pyrochlore Y2Ge2O7 (space group Fd-3m), temperature: 300, grain: 20; Boltzmann equation in r²SCAN; mean lattice thermal conductivity at 300 K by the Boltzmann equation in r2SCAN 7.63 W/(m K); lattice thermal conductivity in its worst direction at 300 K by the Boltzmann equation in r2SCAN 7.63 W/(m K); ratio of the best direction's lattice thermal conductivity to the worst's at 300 K by the Boltzmann equation in r2SCAN 1.00; mean width of the phonons, as a share of their frequency, at 300 K by the Boltzmann equation in r2SCAN 2.3 %; share of the lattice thermal conductivity that is tunnelling between modes at 300 K by the Boltzmann equation in r2SCAN 8 %; lattice thermal conductivity in r2SCAN at 300 K in grains of 20 nm 2.9 W/(m K)